alpha-TiAu | the Boltzmann equation for a metal (on r²SCAN's electron-phonon coupling, with PBEsol's spin-orbit correction) | electron MFP at room temperature (r²SCAN, incl. SOC correction if any): 8.0 nm | phonon contribution to the electrical resistivity at room temperature at the r2SCAN level, with any spin-orbit coupling (SOC) correction included: 18.34 μΩ-cm | r2SCAN resistivity of a square wire of width 8 nm at room temperature, including any spin-orbit correction: 27.0 μΩ-cm | Drude relaxation time at room temperature (r2SCAN, with any spin-orbit correction): 16.9 fs | ρ_max/ρ_min over directions (r2SCAN, SOC-corrected where applicable): 2.90 | phonon-limited resistivity at room temperature along the most conductive direction (r2SCAN, with any spin-orbit correction): 14.34 μΩ-cm
Zr₄Zn₂O (zirconium zinc oxide) in C2/m | phonons alone in r²SCAN, at 300 K | electron MFP at room temperature (r²SCAN, incl. SOC correction if any): 1.8 nm | phonon-limited electrical resistivity at room temperature: 84.48 μΩ-cm
CrB-type niobium monoboride | phonons alone in r²SCAN, at 300 K | electron MFP at room temperature (r²SCAN, incl. SOC correction if any): 16.2 nm | phonon-limited electrical resistivity at room temperature: 9.69 μΩ-cm [observed: resistivity = 64.5 μΩ cm (CrB type, 298 K)]
As4 Dy5 S1 in I4/m | phonons alone in r²SCAN, at 300 K | electron MFP at room temperature (r²SCAN, incl. SOC correction if any): 16.7 nm | phonon contribution to the electrical resistivity at room temperature at the r2SCAN level, with any spin-orbit coupling (SOC) correction included: 18.71 μΩ-cm
dibarium nitride in R3̄m | phonons alone in r²SCAN, at 300 K | electron MFP at room temperature (r²SCAN, incl. SOC correction if any): 7.1 nm | phonon contribution to the electrical resistivity at room temperature at the r2SCAN level, with any spin-orbit coupling (SOC) correction included: 71.39 μΩ-cm
Heusler ScPd₂Al | phonons alone in r²SCAN, at 300 K | electron MFP at room temperature (r²SCAN, incl. SOC correction if any): 5.5 nm | phonon-limited electrical resistivity at room temperature: 19.49 μΩ-cm
Nb-W compound Nb₃W in Fm3̄m | the Boltzmann equation for a metal (on r²SCAN's electron-phonon coupling, with PBEsol's spin-orbit correction) | electron MFP at room temperature (r²SCAN, incl. SOC correction if any): 4.8 nm | phonon-limited electrical resistivity at room temperature: 11.78 μΩ-cm | r2SCAN resistivity of a square wire of width 8 nm at room temperature, including any spin-orbit correction: 18.2 μΩ-cm | Drude relaxation time at room temperature (r2SCAN, with any spin-orbit correction): 5.9 fs | ρ_max/ρ_min over directions (r2SCAN, SOC-corrected where applicable): 1.00 | phonon-limited resistivity at room temperature along the most conductive direction (r2SCAN, with any spin-orbit correction): 11.78 μΩ-cm
AlTi₃N₄ (aluminum titanium nitride) in Pm3̄m | phonons alone in r²SCAN, at 300 K | electron MFP at room temperature (r²SCAN, incl. SOC correction if any): 3.9 nm | phonon-limited electrical resistivity at room temperature: 21.24 μΩ-cm
Sc₄Bi₃Se (scandium bismuth selenide) in Cmmm | the Boltzmann equation for a metal (on r²SCAN's electron-phonon coupling, with PBEsol's spin-orbit correction) | electron MFP at room temperature (r²SCAN, incl. SOC correction if any): 7.4 nm | phonon contribution to the electrical resistivity at room temperature at the r2SCAN level, with any spin-orbit coupling (SOC) correction included: 35.56 μΩ-cm | r2SCAN resistivity of a square wire of width 8 nm at room temperature, including any spin-orbit correction: 51.5 μΩ-cm | Drude relaxation time at room temperature (r2SCAN, with any spin-orbit correction): 13.6 fs | maximum-to-minimum directional resistivity ratio: 1.13 | phonon-limited resistivity along the most conductive direction at room temperature: 33.51 μΩ-cm
CaPdIn4 in Cmcm | phonons alone in r²SCAN, at 300 K | electron MFP at room temperature (r²SCAN, incl. SOC correction if any): 10.6 nm | phonon-limited electrical resistivity at room temperature: 15.88 μΩ-cm
B20 RhSn | the Boltzmann equation for a metal (on r²SCAN's electron-phonon coupling, with PBEsol's spin-orbit correction) | electron MFP at room temperature (r²SCAN, incl. SOC correction if any): 11.3 nm | phonon contribution to the electrical resistivity at room temperature at the r2SCAN level, with any spin-orbit coupling (SOC) correction included: 51.22 μΩ-cm | r2SCAN resistivity of a square wire of width 8 nm at room temperature, including any spin-orbit correction: 112.6 μΩ-cm | Drude relaxation time at room temperature: 29.1 fs | ρ_max/ρ_min over directions (r2SCAN, SOC-corrected where applicable): 1.00 | phonon-limited resistivity at room temperature along the most conductive direction (r2SCAN, with any spin-orbit correction): 51.22 μΩ-cm
Th₃Cu₂Ge₄ (thorium copper germanide) in C2/m | the Boltzmann equation for a metal (on r²SCAN's electron-phonon coupling, with PBEsol's spin-orbit correction) | electron MFP at room temperature (r²SCAN, incl. SOC correction if any): 10.0 nm | phonon contribution to the electrical resistivity at room temperature at the r2SCAN level, with any spin-orbit coupling (SOC) correction included: 63.33 μΩ-cm | r2SCAN resistivity of a square wire of width 8 nm at room temperature, including any spin-orbit correction: 104.3 μΩ-cm | Drude relaxation time at room temperature: 25.4 fs | ρ_max/ρ_min over directions (r2SCAN, SOC-corrected where applicable): 1.60 | phonon-limited resistivity at room temperature along the most conductive direction (r2SCAN, with any spin-orbit correction): 51.01 μΩ-cm
post-perovskite NaIrO₃ | the Boltzmann equation for a metal (on r²SCAN's electron-phonon coupling, with PBEsol's spin-orbit correction) | electron MFP at room temperature (r²SCAN, incl. SOC correction if any): 3.3 nm | phonon contribution to the electrical resistivity at room temperature at the r2SCAN level, with any spin-orbit coupling (SOC) correction included: 74.61 μΩ-cm | r2SCAN resistivity of a square wire of width 8 nm at room temperature, including any spin-orbit correction: 44.7 μΩ-cm | Drude relaxation time at room temperature: 12.4 fs | ρ_max/ρ_min over directions (r2SCAN, SOC-corrected where applicable): 114.91 | phonon-limited resistivity at room temperature along the most conductive direction (r2SCAN, with any spin-orbit correction): 41.00 μΩ-cm
Zr₃ZnN (zirconium zinc nitride) in Cmcm | phonons alone in r²SCAN, at 300 K | electron MFP at room temperature (r²SCAN, incl. SOC correction if any): 3.4 nm | phonon contribution to the electrical resistivity at room temperature at the r2SCAN level, with any spin-orbit coupling (SOC) correction included: 57.22 μΩ-cm
Sc3IrO in Cmcm | the Boltzmann equation for a metal (on r²SCAN's electron-phonon coupling, with PBEsol's spin-orbit correction) | electron MFP at room temperature (r²SCAN, incl. SOC correction if any): 3.0 nm | phonon-limited electrical resistivity at room temperature: 102.63 μΩ-cm | r2SCAN resistivity of a square wire of width 8 nm at room temperature, including any spin-orbit correction: 92.9 μΩ-cm | Drude relaxation time at room temperature (r2SCAN, with any spin-orbit correction): 11.5 fs | ρ_max/ρ_min over directions (r2SCAN, SOC-corrected where applicable): 2.16 | phonon-limited resistivity at room temperature along the most conductive direction (r2SCAN, with any spin-orbit correction): 73.84 μΩ-cm
La2NiSi in Amm2 | phonons alone in r²SCAN, at 300 K | electron MFP at room temperature (r²SCAN, incl. SOC correction if any): 3.0 nm | phonon-limited electrical resistivity at room temperature: 240.00 μΩ-cm